Simulation summary

A gain peak (mostly the symmetric As-H stretch of AsH2 bonded to Ge) in the infrared difference spectrum (after less before, reacting groups only, field normal to the surface, 20 cm-1 line width) of the step AsH3(g) + H* → AsH2* + H2(g) (at a surface Ge atom) on H-covered Ge(111) (1.2 nm² cell) was studied in r²SCAN+rVV10 (remark: not checked against measurements; this method's intensities are noisy on Si and Ge, and weak ones by twofold or more; the product may have lower forms), where its height-matched single-line IR intensity gained per simulation cell equals 2.6 km/mol.
An O atom (neighbours Ga at 1.82 Å (which has 4 O), Ga at 1.84 Å (4 O), Zn at 2.05 Å (6 O); 2.88 Å from the defect) at an O vacancy (charge 0; the missing O was bonded to 2 Ga and 1 Zn; nearest metals Ga at 1.1 Å, Zn at 2.1 Å, Ga at 2.8 Å, Ga at 3.0 Å and Ga at 3.2 Å) in InGaZnO4 (amorphous) was studied in LAK with a full core hole on r²SCAN geometries (remark: such values missed their lab check; a learned potential made the glass), where its O K-edge onset energy relative to that of the same atom in the defect-free cell equals -0.64 eV and its centre-of-gravity shift of the O K-edge absorption spectrum with respect to the same atom in the defect-free cell equals -0.56 eV.
La,Y-codoped t-HfO2 (P42/nmc) with 6.25% La and 6.25% Y on the cation sublattice and 3.12% of O sites vacant for charge compensation (fully relaxed Hf28La2Y2O62 supercell, one special quasi-random structure) was studied in r²SCAN+rVV10 (remark: the tetragonal cell is distorted, and is tetragonal only on average), where its Bader charge of La (average) equals 2.15 e, its Bader charge of Hf (average) equals 2.73 e, its Bader charge of Y (average) equals 2.26 e and its Bader charge of O (average) equals -1.38 e.
Within rev-vdW-DF2, surface-bound SiI2 on silicon-terminated C54-TiSi2(111) (remark: some starts fell apart, so it may be short-lived) is found to have a ZPE change on adsorption of 0.03 eV, a Bader charge on the adsorbate (net) of -0.29 e, a ΔWF on adsorption, 1.36 nm² per adsorbate of 0.14 eV and an upper end of the adsorbate's harmonic vibrational spectrum of 361 cm-1.
Within DFT-HSE06, the complex formed by F incorporated on the O sublattice and P incorporated on the Si sublattice in α-quartz O2Si (P3221, no. 154) (minimum-energy configuration at every charge state) (remark: energies and stresses disagree on it; not checked against measurements) is found to have a pressure coefficient of the (0/-2) charge transition level with respect to the valence band edge of -42 meV/GPa and a pressure coefficient of the (0/-2) transition level relative to the conduction band, as depth below the CBM of 147 meV/GPa.
the dissociative attachment of a free electron to BClI2 (gas phase, products BClI⁻ and I) was studied in CCSD(T)//ωB97X-D3(BJ) (remark: not checked against measurements), where its thermochemical threshold Eth(0 K) equals 1.54 eV.
interstitial hydrogen in amorphous indium gallium zinc oxide (In:Ga:Zn = 1:1:2) (162-atom cell, configuration 1, Fermi energy at the conduction band edge, ½H2 reference) was studied in DFT-HSE06 (remark: a learned potential made the glass; the activation energy is too high, to judge by measurements), where its combined formation (lowest) and long-range migration energy, E_f + Eb, in the +1 charge state equals 0.31 eV.
Within r²SCAN+rVV10, the removal of one surface atom as CuI(g) on initially unpassivated copper (110) surface with iodine adsorbed to an areal density of 5.6 atoms/nm² (0.72 nm² surface cell) (remark: not checked against measurements; an upper bound) is found to have a lowest-energy removal cost among the sites examined, any ligands taken off the surface of 4.49 eV.
the reaction CH2C(CH)O* + O* → CH2C(C)O* + OH* on the Rh(111) surface was studied in RPBE//rev-vdW-DF2, where its activation barrier from reactants adsorbed at infinite separation equals 1.36 eV.
Within ωB97M-V//ωB97X-D3(BJ), gaseous Ni(allyl) (name: (allyl)nickel) (remark: spin-contaminated) is found to have a cation energy change on optimisation from the neutral molecule's geometry of -0.20 eV.
Within HSE06 ΔSCF on r²SCAN+rVV10 geometries, an Al atom (bonded to 3 N, and to O of the surface) of intact adsorbed Al(NMe2)3 on amorphous Al2O3 with 7.2 OH groups/nm² (adsorption density 0.90 nm⁻²) (remark: its lab check passed, but had no case like this; one small patch, and a learned potential made the glass; the surface is metastable, as it has a lower form; its calibration, in a metal, may not carry over; at best metastable, as a reacted form is lower; a bond of the surface opens) is found to have an Al 2p3/2 core-level binding energy (CLBE, from the surface's pre-adsorption vacuum level, aligned to one measured peak) of 78.85 eV.
Within LAK on r²SCAN geometries, an O atom (bonded to 3 Ga; 2.94 Å from the defect) at an O vacancy (charge 0; the missing O was bonded to 3 Ga; nearest metals Ga at 1.5 Å, Ga at 1.7 Å, Ga at 2.7 Å, Zn at 3.1 Å and Zn at 3.2 Å) in amorphous oxide of Ga and Zn in the atomic ratio 1:1 (remark: such values missed their lab check; a learned potential made the glass) is found to have a ¹⁷O quadrupole coupling C_Q (eQV_zz/h) of 3.43 MHz.